Simulation summary

## CoNi<sub>3</sub>Si<sub>8</sub> [Pm-3m, no. 221], Mn atom occupying a Ni lattice site (MnNi), sublattice concentration 1/6
GGA-PBEsol results
DOS within ~0.4 eV of E<sub>F</sub>: 0.248 states/eV per atom

## Mo<sub>2</sub>S<sub>4</sub>Se<sub>2</sub>W, sheet
GFN1-xTB (tight binding) results
calculated band gap E<sub>g</sub>: 1.55 eV

## ordered WS<sub>1.5</sub>Se<sub>0.5</sub> [Pm, no. 6], sheet, layer count 2
MACE-MPA-0+D3(BJ) (machine-learned potential) results
cleavage energy: 0.52 J/m²

## L12 Pt<sub>3</sub>V
GGA-PBE results
remark: doubtful
average band velocity magnitude at E<sub>F</sub>: 2.394 10⁵ m/s

## (0001) ilmenite-type magnesium metagermanate surface, d<sub>slab</sub> = 13.9 Å
GGA-PBE results
IP: 5.77 eV

## ordered Al<sub>0.25</sub>Ga<sub>0.75</sub>P<sub>0.5</sub>As<sub>0.5</sub> [Pm, no. 6]
MACE-MPA-0 (machine-learned potential) results
atomic volume: 22.3 Å^3/atom

## wurtzite zinc sulphide
revPBE results
calculated width of the largest electronic gap close to E<sub>F</sub>: 2.271 eV
calculated occupied-unoccupied gap: 2.271 eV
observed: band gap = 3.91 eV (2H, 2 K, gap at Gamma)

## (010) ordered LiGa<sub>0.5</sub>Al<sub>0.5</sub>O<sub>2</sub> surface [C2/m, no. 12], d<sub>slab</sub> = 5.7 Å
GGA-PBEsol results
nearest-neighbor distance averaged over all atoms: 1.866 Å
film thickness (nucleus to nucleus): 4.598 Å
minimum nearest-neighbour distance: 1.755 Å

## trigonal antimony triiodide, sheet, 1-layer slab
PBE+D3(BJ) results
nearest-neighbor distance averaged over all atoms: 3.035 Å
thickness between the outermost atoms: 3.579 Å
lattice constant a: 7.405 Å

## (11-20) AlInO<sub>3</sub> surface [R3m, no. 160], d<sub>slab</sub> = 6.5 Å
r²SCAN results
IP: 6.72 eV

## (010) PtSiTi surface [Pnma, no. 62], d<sub>slab</sub> = 3.8 Å
HSEsol results
calculated band gap E<sub>g</sub>: 0.21 eV

## 2H-silicon carbide
GGA-PBEsol results
mean electronic dielectric constant ε<sub>∞</sub>: 7.103
n<sub>∞</sub> (orientational average): 2.665
linear birefringence (e-ray index minus o-ray index): 0.070
observed: electronic permittivity = 6.84 (2H, along c), refractive index = 2.6686 (2H, at 500 nm); SiC (hexagonal (synthetic moissanite), P63mc): size of the birefringence = 0.043 (single crystal, at 589 nm)

## NbPO5 [P4/nmm], Hf substituting for Nb, 1 in 4
GGA-PBEsol results
calculated width of the largest electronic gap close to E<sub>F</sub>: 2.980 eV
calculated occupied-unoccupied gap: 0.000 eV

## 1T-tin(IV) selenide, sheet, layer count 5
HSE results
calculated direct gap E<sub>g</sub>,dir: 1.465 eV
observed: bulk SnSe2 (CdI2 type, P-3m1): smallest direct gap = 1.62 eV (single crystal, 300 K, forbidden direct transitions, optical absorption edge)

## Al<sub>4</sub>Co [R-3m, no. 166]
GGA-PBE results
lattice constant a: 2.809 Å
unit cell dimension c: 32.52 Å
theoretical density: 3.740 g/cc
nearest-neighbor distance averaged over all atoms: 2.595 Å
minimum nearest-neighbour distance: 2.453 Å

## zinc-blende Si<sub>0.5</sub>Ge<sub>0.5</sub>, neutral vacancy on the Si sublattice (VSi), 32-site supercell, μ_Si at the Si-rich limit
PW91 results
remark: doubtful
formation energy: 2.71 eV

## ordered Mg<sub>0.5</sub>Zn<sub>0.5</sub>Al<sub>2</sub>S<sub>4</sub> [I-4m2, no. 119]
GGA-PBEsol results
lattice constant a: 7.127 Å
unit cell dimension c: 10.07 Å

## ordered InSb<sub>0.75</sub>As<sub>0.25</sub> [P-43m, no. 215]
GGA-PBE results
remark: doubtful: it includes the strain energy of another functional's geometry
enthalpy of mixing ΔH<sub>mix</sub> from the F-43m end members InAs and InSb: 14.69 meV/atom

## Al<sub>4</sub>Ti, (100) film, ~11 Å thick ({210} of the parent cubic lattice), outermost Al replaced by Ru
GGA-PBE results
DOS within ~0.2 eV of E<sub>F</sub>: 0.732 states/eV per atom

## HfO<sub>4</sub>V [Cmmm, no. 65], Ti atom occupying a Hf lattice site (Ti<sub>Hf</sub>), sublattice concentration 1/4
GGA-PBE results
remark: doubtful: it includes the strain energy of another functional's geometry
energy of substitution: 0.91 eV

## (100) hafnium germanate surface [Cmmm, no. 65], d<sub>slab</sub> = 9.9 Å
HSE06@PBE results
IP: 8.95 eV

## O<sub>8</sub>TiV<sub>3</sub> [Cm, no. 8], neutral vacancy on the vanadium sublattice (v<sub>V</sub>) (11-fold site), 36-site supercell
HSEsol results
net magnetic moment of the simulation cell (spin only): 4 μB
max. atomic spin moment m<sub>s</sub>: 1.054 μB

## MnP [Pnma], (001) surface, 5.8 Å film
GGA-PBEsol results
net magnetic moment μ: 0.93 μB per atom

## awaruite (FeNi<sub>3</sub>), Zn atom occupying a Fe lattice site (ZnFe), Zn doping level: 12.5%
PW91 results
DOS within ~0.4 eV of E<sub>F</sub>: 0.913 states/eV per atom
electron spin polarization in an energy window around E<sub>F</sub>: -53.33 %
net magnetic moment of the simulation cell (spin only): 33.73 μB
max. atomic spin moment m<sub>s</sub>: 2.861 μB

## CuLi<sub>2</sub>S<sub>4</sub>V [P-42m, no. 111], Mo atom occupying a vanadium lattice site (Mo<sub>V</sub>), sublattice concentration 1/4
GGA-PBEsol results
energy of substitution: 1.70 eV

## In2Al2GaAs5 [C2]
MACE-MPA-0 (machine-learned potential) results
ΔE<sub>f</sub>: -0.35 eV/atom

## BaF<sub>7</sub>HPbSr<sub>2</sub> [Pm, no. 6]
SevenNet-0 (machine-learned potential) results
compression modulus: 51 GPa

## WMo2 [Fmmm], (001) surface, 13.4 Å film
rev-vdW-DF2 results
DOS within ~0.2 eV of E<sub>F</sub>: 0.792 states/eV per atom

## (010) titanium orthosilicate surface [Pmn2<sub>1</sub>, no. 31], d<sub>slab</sub> = 9.0 Å
r²SCAN results
remark: doubtful: it includes the strain energy of another functional's geometry
surface energy γ: 0.87 J/m²

## OsO2 [P42/mnm], neutral B interstitial, 24-atom cell
GGA-PBEsol results
DOS within ~0.4 eV of E<sub>F</sub>: 0.463 states/eV per atom

## Sn4Ge2Se3Te3 [Pm], Bi substituting for Te (site 1 of 3), 1 in 6
PET-OMat-S (machine-learned potential) results
energy of substitution: 0.98 eV

## BaCClNS [P2<sub>1</sub>/m, no. 11], As atom occupying a C lattice site (AsC), As doping level: 12.5%
GGA-PBEsol results
lattice constant a: 5.908 Å
cell length b: 4.602 Å
unit cell dimension c: 8.608 Å
mean dopant–nearest-neighbour distance: 1.696 Å
ΔV/V (per-atom volumes): 1.417 %